crystal; symmetry; system; functional; remark; result
TiNb2PtCu6; P4mm; -; PET-OMat-S (machine-learned potential); -; "c44 91.50 GPa; VRH Poisson's ratio 0.356; polycrystalline longitudinal elastic wave velocity vl 4.670 km s⁻¹; transverse acoustic velocity vT in polycrystalline form 2.207 km s⁻¹; Debye temperature from elastic constants 306.9 K"
ordered CuGaSe1.75Te0.25; P3m1, #156; -; HSE06+D3(BJ); -; calculated band gap Eg 0.0 eV
Au2InBi; P4/mmm, #123; -; r2SCAN meta-GGA; -; E_f -0.1 eV/atom
Ti2NbMoS8; Pmm2; -; rev-vdW-DF2; -; calculated band gap Eg 0.0 eV
L12 Pd3Sn; -; (111)-plane biaxial strain: -3%; DFT (PBEsol); -; "reflectance at 589 nm 67.41 %; RI at 589 nm 3.541; extinction coefficient at 589 nm 4.779; RI at 193 nm 1.606; extinction coefficient at 193 nm 1.785"
CsTlRuBr6; P4/nmm, #129; -; DFT (PBEsol); -; net spin moment 0.2 μB per atom
Sr2PbSnO; P4/mmm, #123; -; r2SCAN meta-GGA; -; volume 27 Å^3/atom
C3H20N4O10; Fmm2, #42; -; r²SCAN+rVV10; -; E_f -0.9 eV/atom
Cd3S2Te; P63mc; -; DFT (PBEsol); -; "modulus of rigidity (Hill average) 14.31 GPa; Young's modulus (Voigt–Reuss–Hill average) 39.32 GPa; c11 71.86 GPa; c12 44.52 GPa; c13 38.05 GPa; c33 83.95 GPa"
C2H9N4O4P; Cc, #9; external pressure of 3 GPa; DFT-LDA; -; calculated band gap Eg 4.8 eV
InCu2SnBi; C2/m, #12; -; DFT (PBEsol); without LO-TO splitting; ω_max(Γ) 199 1/cm
wolframite InTaO4; P2/c, #13; -3% strain applied along the [100] axis; vdW-DF2; -; electron effective mass 1.04 m0